At the MACE-MPA-0 (machine-learned potential) level, HgSrPI (No. 25) shows a K$_0$ of 22 GPa.